{"compound": "lithium silver chloride LiAgCl2", "space_group": "P4/mmm", "method": "MACE-MPA-0+D3(BJ) (machine-learned potential)", "cell volume per atom [Å³ per atom]": 20}
{"compound": "TiSi", "space_group": "Cmmm", "method": "r2SCAN meta-GGA", "frequency of the lowest Γ-point optical mode (negative values denote imaginary frequencies) [cm-1]": 139.4}
{"compound": "In5BN6", "space_group": "P3m1", "method": "r2SCAN meta-GGA", "density [g/cm^3]": 6.533, "mean nearest-neighbour distance [angstrom]": 2.012, "lattice parameter along the a axis [angstrom]": 3.436, "lattice constant c [angstrom]": 16.63, "⟨d⟩ from the In site to its 4 NNs [angstrom]": 2.137}
{"compound": "CsTe2O6", "space_group": "Fd-3m", "method": "r2SCAN meta-GGA", "E_f [eV/atom]": -1.3}
{"compound": "MgP2SnS6", "system": "2D form", "method": "r2SCAN meta-GGA", "lattice parameter along the a axis [angstrom]": 6.360, "mean nearest-neighbour distance [angstrom]": 2.181, "geometric thickness (center to center of the outermost atoms) [angstrom]": 3.352, "minimum first-shell coordination distance d_min of S [angstrom]": 2.030, "longest S–X distance (X = first-shell neighbor) [angstrom]": 2.030}
{"compound": "Zr2SnCGe2", "space_group": "P3m1", "method": "r2SCAN+rVV10", "E_f [eV/atom]": 0.2}
{"compound": "La2Ag4MgIn intermetallic", "space_group": "P4/mmm", "method": "DFT (PBE)", "density of states N(E) averaged over approximately EF ± 0.2 eV [states/eV per atom]": 0.736}
{"compound": "TaW3S8", "space_group": "Pmm2", "system": "-1% biaxial strain in the (010) plane", "method": "rev-vdW-DF2", "cell volume per atom [Å³ per atom]": 18}
{"compound": "α-quartz GeO2", "space_group": "P3_121", "method": "DFT (PBE)", "density [g/cm^3]": 4.023, "mean nearest-neighbour distance [angstrom]": 1.767, "lattice parameter along the a axis [angstrom]": 5.093, "lattice constant c [angstrom]": 5.768, "⟨d⟩ from the Ge site to its 4 NNs [angstrom]": 1.770, "observed": "density = 4.228 g/cm³ (hexagonal, α-quartz type), a = 4.987, c = 5.652 Å (α-quartz type, 299 K)"}
{"compound": "ordered Cd0.5Hg0.5S", "space_group": "R3m", "system": "+0.5% uniaxial deformation along [11-20]", "method": "PET-MAD-S 1.6 (machine-learned potential)", "energy relative to the unstrained structure [meV/atom]": 0.076, "σ (uniaxial, tension positive) [GPa]": 0.186}
{"compound": "GaInO3 II", "method": "DFT (PBE)", "harmonic mean of the directional hole effective masses [m_e]": 1.534}
{"compound": "W2MoHfSi5", "space_group": "Cm", "method": "PET-MAD-S 1.6 (machine-learned potential)", "bulk modulus K [GPa]": 195}